Simulation summary

We ran r²SCAN ΔSCF on r²SCAN+rVV10 geometries on a surface P atom (bonded to In, and to 3 O of the adsorbate; 1.9 Å below the adsorbate-free surface's top heavy atom) beside reacted O3 (split into 3 × O (on In and P)) on pristine InP (110) facet (θ = 0.68 nm⁻²) (remark: its lab check passed, but had no case like this; other products may be lower) and found that its BE(P 2p3/2) relative to E_vac of the surface prior to adsorption (single-line experimental calibration) is 136.80 eV, its P 2p3/2 core-level shift with respect to the substrate line is 3.47 eV, its P 2p3/2 XPS shift due to initial-state effects, measured from the substrate's own peak is 2.15 eV and its final-state (screening) contribution to the P 2p3/2 binding energy shift from the substrate line is 1.32 eV. When the reaction O-H* + RuCp2 → O-Ru(C5H5)* + CpH (RuCp2 = bis(cyclopentadienyl)ruthenium) at a full inhibitor layer of bis(dimethylamino)dimethylsilane (bound by SiMe2(NMe2)2 + H* → SiC4H12N* + C2H7N; 2.1 per nm²) on amorphous SiO2 with 4.1×10¹⁴ OH/cm² (1.45 nm² periodic slab model) is calculated with HSE06-D3(BJ)//r²SCAN+rVV10 (remark: not checked against measurements; one patch of a glass that a learned potential made; the slab has a lower form), the reaction energy with the products still adsorbed, referenced to the separated reactants is 1.32 eV. We ran HSE06 on r²SCAN geometries on an O atom (bonded to 2 In, 1 Ga and 1 Zn at 1.88 to 2.29 Å) in amorphous multicomponent oxide with In, Ga and Zn cations in a mole ratio of 2:1:2 (undefected host, quenched structure no. 4) (remark: such values missed their lab check; a learned potential made the glass) and found that its oxygen-17 quadrupolar coupling C_Q is 2.35 MHz. We ran DFT-r2SCAN on an extra Cu atom in amorphous Ta50C25N25 (relaxed from the largest voids, mean over sites) (remark: a learned potential made the glass) and found that its Bader partial charge of copper at rest, not at the saddle point is -0.09 e, its volume enclosed by the zero-flux surfaces around Cu at its equilibrium site is 12.1 Å3, its local magnetic moment of Cu in the relaxed position is 0.0 μ_B and its nearest-neighbor distance of Cu in the relaxed structure is 2.08 Å. When interstitial Ti in 4H-SiC in P63mc (4H polytype, charge +1, spin 3/2, about C3v symmetry, nucleus: C with 4 Si at 1.86 to 1.89 Å, 3.94 Å from the atom with the most spin, mean of 3 alike) is calculated with r²SCAN on HSE06 geometries (remark: in a test radical the isotropic part was over 25% off the all-electron value), the ¹³C Fermi contact term a is 5.14 MHz and the dipolar ¹³C hyperfine coupling constant T (A∥ = a_iso + 2T) is 0.32 MHz. When Si–Si bond cleavage by HF in water at the (100)-like SiF2-Si edge site of the H-terminated Si10 cage cluster (3 additional explicit water molecules, 1 M etchant, associative mechanism) is calculated with PBE0-D3(BJ)/SMD//B3LYP-D4 (remark: this method missed its lab check; the change with temperature is unreliable; B3LYP-D4 and ωB97M-V disagree, so the saddle may be misplaced), the log10 of the reaction rate per bond in 1/s from the Eyring equation at 80 °C with 1 M etchant is 1.6. When anatase TiO2 with 4 Ce for Ti in 8 formula units (one quasi-random cell, stress-free, space group P21, the ideal anatase cell's axes a ≤ b, single domain at 0 K and fixed strain) is calculated with DFT (LDA) (remark: the same calculation in r2SCAN+rVV10 missed its lab check; the anatase cell is probably only metastable; the anatase cell is partly reconstructed; functionals disagree on how polar it is; one mode may be slightly unstable), the relative permittivity ε_r in the c direction from the D–E chord between ±1 MV/cm is 28.8, the ΔP_c at 1 MV/cm is 2.46 μC/cm² and the ESD at 1 MV/cm along c is 1.23 J/cm³. When Ru on Mo's site in MoP in P-6m2 is calculated with DFT-r2SCAN, the q_Bader(Ru) is 0.07 e, the local magnetic moment on Ru is 0.0 μ_B, the defect relaxation volume is -1.4 Å3, the minimum Ru-P distance is 2.46 Å and the minimum Ru-Mo distance is 3.14 Å.